Computed values

| Crystal | Symmetry | System | Method | Remark | Result |
|---|---|---|---|---|---|
| In on Hf's site near the interface of amorphous HfO2 on amorphous InGaZnO4 | - | 2.1 Å into the amorphous HfO2 from interface 1, at a site bonded to 7 O | TASK | one site in one model; a metastable level in HSE06; involves a charge at which the stack's own anions bond to each other; the same calculation in HSE06 missed its lab check | transition level above valence band of amorphous InGaZnO4 (+1/0) 0.66 eV |
| α-Al2O3 | #167 | gallium-on-aluminum substitution complexed with a missing oxygen atom, net magnetization 0 μB (q = +2), 1 μB (q = +1), metastable geometry for q = +1 | r²SCAN | one charge is never the lowest (negative U) | mass-weighted displacement ΔQ between the charge states (+2/+1) 1.94 amu^½ Å; largest displacement of an atom between the charge states (+2/+1) 0.17 Å |
| 4H-SiC | P63mc | B on C's site next to S on C's site, 4H polytype, charge +1, on the C site with 4 Si at 1.89 Å and the C site with 4 Si at 1.88 to 1.90 Å, atom: Si with 2 C at 1.85 Å, 1 B at 1.87 Å and 1 S at 2.20 Å, 1.9 Å from the defect | r²SCAN | - | Bader charge of Si (ground state) 2.51 e; change in the Bader charge of Si (from the perfect crystal) -0.23 e |
| α-GaN | - | arsenic-on-nitrogen substitution complexed with a magnesium-on-gallium substitution, charge 0, spin 1/2, about C3v symmetry, nucleus: Mg with 4 N at 1.99 to 2.46 Å and 1 As at 2.52 Å, part of the defect, 2.52 Å from the atom with the most spin | DD-PBE0 on HSE06 geometries | - | quadrupole coupling eQVzz/h of ²⁵Mg 21.3 MHz; net spin on the atom (in its Voronoi cell) 0.055 electrons |
| bulk SnO2 (P42/mnm) in which I substitutes for 3.12 mol% of the O (dopant density 1.7×10²¹ cm⁻³) | - | neutral-dopant supercell, cell held at the pristine r2SCAN lattice, mirror-only site symmetry, spin-orbit coupling omitted | LAK on r2SCAN geometries | the same calculation in HSE06 missed its lab check; the host is distorted throughout the cell; another form is close in energy, and other methods may prefer it | computed change in the band gap (undoped host with as many electrons in jellium) -0.004 eV; rise of the absorption edge (undoped host with as many electrons in jellium) 1.777 eV; optical effective mass (undoped host with as many electrons in jellium) 0.453 m_e; unscreened plasma energy (undoped host with as many electrons in jellium) 2.29 eV |
| amorphous HfO2 with 6.7 OH per nm² | - | surface O atom (bonded to 3 Hf; 3.8 Å below the adsorbate-free surface's top heavy atom) beside reacted Al(NMe2)3 (turned into C6H19AlN3 (with H from the slab, on Hf and O)), coverage 0.84 per nm² | r2SCAN ΔSCF on r2SCAN+rVV10 geometries | its lab check passed, but had no case like this; one small patch, and a learned potential made the glass; other products may be lower | core-level O 1s binding energy (from the vacuum level of the adsorbate-free surface, calibrated to one measured line) 534.34 eV; core-level O 1s binding-energy shift (relative to the substrate's own line) -0.01 eV; initial-state part of the O 1s shift (relative to the substrate's own line) -0.07 eV; final-state (screening) part of the O 1s shift (relative to the substrate's own line) 0.06 eV |
| antipolar orthorhombic ZrO2 (Pbca) with 12.5% of the cations replaced by V and 6.25% of the anions by N | - | 0 GPa, Zr28V4O60N4 quasirandom supercell, single configuration | HSE06 on r2SCAN+rVV10 geometries | not checked against measurements; the polar phase is strongly distorted; a more distorted form of the stress-free polar phase is lower | energy relative to the polar Pca21 phase 49.5 meV per formula unit |
| dimerized silicon (100)-(2×1) with one Si–H bond per dimer atom | - | reaction Si-H* + LaCp3 → Si-La(C5H5)2* + CpH (ligand exchange on a hydrogen-ended surface), 1.18 nm² surface cell | r2SCAN+rVV10 | - | zero-point correction to the activation barrier (from the adsorbed state) 0.05 eV; zero-point correction to the transition-state energy (relative to the separated reactants) 0.05 eV; zero-point correction to the adsorption energy before reaction 0.00 eV; zero-point correction to the reaction energy (from the separated reactants to the separated products) 0.03 eV |
| amorphous GaZnO_x (Ga/Zn = 1/2) | - | O atom (bonded to 1 Ga and 3 Zn; 2.46 Å from the defect) at an O vacancy (charge +2; the missing O was bonded to 1 Ga and 2 Zn; nearest metals Zn at 1.8 Å, Ga at 1.9 Å, Zn at 2.2 Å, Ga at 3.1 Å and Zn at 3.4 Å) | r²SCAN | such values missed their lab check; a learned potential made the glass; includes a lasting rearrangement of the glass; the sign means little, as η is near 1 | quadrupole coupling C_Q of ¹⁷O -1.80 MHz; field-gradient asymmetry η 0.93 |
| SiHCl3* dissociation to SiHCl2* and Cl* on the Ni/Si-terminated NiSi(111) surface at a preadsorbed CO coverage of 8.6 nm⁻² | - | 1.16 nm² surface supercell | rev-vdW-DF2 | this method missed its lab check on clean surfaces' barriers; the barrier may be too high, as the path starts above the reactants' lowest state; the surface itself rearranges; the layer rearranges into a higher form than its reference, and a lower one may exist; further bonds break past the saddle | energy of the transition state relative to the gas-phase reactant 2.03 eV; energy of the transition state less that on the clean surface, both relative to the gas 1.76 eV |
| the reaction Cu(CF3C(O)CC(CF3)O)* → Cu* + CF3C(O)CC(CF3)O* on Al/Cu-terminated θ-CuAl2(101) | - | - | rev-vdW-DF2 | this method puts whole depositions too far uphill | reaction energy (each species adsorbed separately) -0.24 eV |
| (111) surface of germanium with every outermost atom terminated by a single hydrogen atom | - | etch step (*Ge)Si(OH)3 + HF(g) → *GeH + SiF(OH)3(g) (HF breaking the last Si-Ge back bond), 1.25 nm² supercell | r2SCAN+rVV10 | - | change in the cell's outward dipole (at the transition state, from the surface before the step) -0.21 e Å; Hirshfeld charge of the reacting Ge atom (at the transition state) 0.03 e; Hirshfeld charge of the reacting Si atom (at the transition state) 0.48 e; Hirshfeld charge of the reacting F atom (at the transition state) -0.21 e; Hirshfeld charge of the reacting H atom (at the transition state) 0.01 e; change in the cell's outward dipole (after the step, with any gaseous product gone, from the surface before the step) -0.08 e Å |
| SiH2Cl(ads) on (Co,Si)-terminated CoSi(100) (Si precoverage = 13.7 atoms/nm²) | - | 1.17 nm² surface supercell | r2SCAN+rVV10//rev-vdW-DF2 | the same calculation in rev-vdW-DF2 missed its lab check on clean surfaces; the slab's lower magnetic state isn't used | formation energy (against SiH4(g), HCl(g) and H2(g)) -1.63 eV; change in adsorption energy from the clean surface (positive if weaker) 0.91 eV |
| Zn at the symmetric Σ9 (114)[1-10] tilt GB in Ir (fcc) | - | solute coverage 0.8 atoms/nm² | r²SCAN | this method missed its lab check; a lower structure may exist | segregation energy from its most stable site in bulk Ir (negative if bound) (most stable site) -0.48 eV |
| reaction Ru(chd)(CO)* → Ru(CO)* + chd* on Al/Ru-terminated RuAl(110) | - | chd: 1,3-cyclohexadiene | RPBE//rev-vdW-DF2 | the saddle has no imaginary mode on a rigid slab; close to its periodic image, so may depend on the cell's size; DFT didn't follow the whole path | activation barrier from the adsorbed reactant 1.40 eV |
| a-InGaZnO4 terminated by OH at an areal density of 6.9 nm⁻² | - | band of the O-H stretch of hydrogen-bonded OH bonded to Si (one mode per cell) at the reacting site after the step O-Si(SiCl3)Cl2* + H2O → O-Si(SiCl3)Cl(OH)* + HCl (earlier: Si2Cl6 binds at O-H and loses Cl as HCl; SiCl3 = trichlorosilyl), 1.2 nm² supercell | GGA-PBEsol | not checked against measurements; one small patch, and a learned potential made the glass; another conformer than in r2SCAN+rVV10; the product may have lower forms; rough, from few k-points | infrared intensity (per cell, summed over both in-plane directions) 2200 km/mol |